Mg4IrZn [I4/m], Ag substituting for Ir, 1 in 10 by r2SCAN (remark: doubtful) → energy of substitution 1.19 eV
monoclinic Al5As5In2P2 [Cm, #8], In-site Pb (next to 4 As), 1 in 6 by HSE06 (remark: doubtful: it includes the strain energy of another functional's geometry) → energy of substitution 1.84 eV